Within DFT (PBEsol), Ga substituting for Ge (next to 6 Ni and 3 Pd) in PdNiGe in P31m (1 in 9) is found to have a substitutional energy of 0.26 eV.

GaGeO3 in P-31m was studied in HSE06 hybrid DFT, where its computed largest spacing between adjacent energy levels near the Fermi level equals 3.895 eV and its computed HOMO-LUMO energy gap ΔEHL equals 3.895 eV.